Computed values

r2SCAN meta-GGA predicts that Y4NpS5 (I4/mmm) has a bandgap calculated with spin–orbit coupling (SOC) of 0.00 eV.
r2SCAN meta-GGA gives YRe2 (P6_3/mmc) a modulus of rigidity of 54.7 GPa, a Young's modulus of 151 GPa, a Poisson ratio of 0.38, a density of 13.8 g/cm³, a B of 214 GPa and a universal anisotropy index A^U of 0.52.
r2SCAN+U predicts that MgMn2Si4O12 (C2) has a Mg-site V_zz of 1.58 ×10²¹ V/m², a η of the EFG at Mg of 0.03, a Mg NQCC (absolute value) of 7.59 MHz and a highest NQR transition frequency for Mg of 2.28 MHz.
r2SCAN meta-GGA predicts that Ni2NbIn (Fm-3m) has a spectral reflectance R(λ) at 450 nm of 53 %, a spectral reflectance R(λ) at 550 nm of 49 %, a spectral reflectance R(λ) at 633 nm of 49 % and a spectral reflectance R(λ) at 650 nm of 49 %.